formula, space group, case, functional, quadrupole coupling constant C_Q(²⁷Al) [MHz], EFG asymmetry parameter η, local spin population from Voronoi analysis [electrons], s-projected spin magnetization within the atom's PAW sphere [electrons], p-orbital spin population in the atom's PAW sphere [electrons], d-projected spin magnetization within the atom's PAW sphere [electrons]
wurtzite AlN, P6₃mc, "gallium-on-aluminum substitution complexed with a zinc-on-aluminum substitution, charge 0, spin 1/2, about Cs symmetry, nucleus: Al with 4 N at 1.87 to 1.90 Å, 1.9 Å from the atom with the most spin", HSE, 4.65, 0.46, -0.004, -0.003, -0.004, 0.003